Simulation summary

tribarium diarsenide (Ba3As2) in Cmcm, no. 63 was studied in r2SCAN+rVV10, where its formation energy from the elements equals -0.96 eV/atom.
LaPt4In in F-43m was studied in PBE, where its formation energy from the elements equals -0.82 eV/atom.
Within r2SCAN+rVV10, TlCuO in C2/m, no. 12 is found to have a formation energy from the elements of -0.53 eV/atom.
orthorhombic lanthanum scandium oxide in Pnma, no. 62 was studied in NEVPT2, where its energy of the ⁴T2 crystal-field band of trivalent chromium equals 2.11 eV and its Cr³⁺ ⁴T1(F) band energy equals 3.13 eV.
Within VASP (PBE-D3), SiGeO4 in the SSZ-35 (STF) framework at 6 bar and 375 K (SF6/N2 mixture, 10% SF6) is found to have a gas selectivity of 252.
CsBS2 in C2/c, no. 15 was studied in r2SCAN+rVV10, where its magnetic moment equals 0.00 μB per atom.
Pd3As in I-4 was studied in r²SCAN, where its magnetic moment equals 0.00 μB per atom.
NbSe2Br2 in C2/m, no. 12 was studied in G₀W₀@r2SCAN, where its computed fundamental band gap from G₀W₀ equals 2.02 eV.
ZrAl3-type Pd3Tl in I4/mmm, no. 139 was studied in r²SCAN, where its density equals 13.16 g/cm³, its energy above the lowest-energy combination of other phases equals -30 meV atom⁻¹, its cohesive energy per atom equals 3.84 eV/atom and its DOS(EF) equals 0.20 per eV per atom.
CN|Si2Ge1|CN at +2% strain with 20×10¹² electrons per cm² was studied in VASP (PBE, rigid bands), where its energy-gap Stark shift equals -101 meV and its capacitance equivalent thickness equals 1.78 nm.
The (010) surface of NdPt in Cmcm was studied in r²SCAN, where its surface energy σ equals 0.98 J m-2.
tetragonal Ba2YCu3O6 in P4/mmm was studied in r²SCAN, where its computed direct band gap equals 0.56 eV.
Within PBEsol Born-Oppenheimer dynamics, Sn displaced from its lattice site in GaSb at −1.15% strain is found to have a TDE of 7.95 eV.
Within PBE, BaLaRh4 in F-43m, no. 216 is found to have a computed energy band gap of 0.00 eV.
Within r2SCAN+rVV10, PbBiTcO7 in P-3, no. 147 is found to have a volume of 16.7 A^3/atom.
monoclinic strontium monoaluminate was studied in r²SCAN, where its hole self-trapping energy equals 1.03 eV and its STH level depth equals 2.46 eV.